step ZrF4* + SiH3* → ZrF3* + SiH3F* on the Si-terminated (021) facet of ZrSi2 (axes c < a < b) by rev-vdW-DF2 (remark: the saddle is only one stage's, and another may be higher; DFT didn't follow the whole path) => Zr-F distance in the transition state (breaking bond) 2.12 Å, F-Si distance in the transition state (forming bond) 1.97 Å, magnitude of the transition state's imaginary frequency (rigid slab) 141 cm-1, net Bader charge on the adsorbate in the transition state -0.19 e, zero-point correction to the forward barrier -0.03 eV